According to PBE+D3(BJ), Be4I5Br3 (P1) (-1.5% biaxial strain in the (001) plane, other dimensions held) (remark: doubtful) has an average electron effective mass of 0.88 m₀.

At the DFT (PBE) level, SnSi7 (R3) shows a V/N of 20 Å³/atom.

At the DFT (PBE) level, AlCsSe2 (Fd-3m) (remark: doubtful) shows a reciprocal of the direction-averaged inverse hole effective mass of 0.791 m₀.

At the rigid-ion Morse (force field) level, GeSi2O6 (C2) (ε_biax = +1.6% in the (001) plane) shows a strain energy per atom of 1.593 meV per atom and an average in-plane stress (tensile positive) of 1.126 GPa.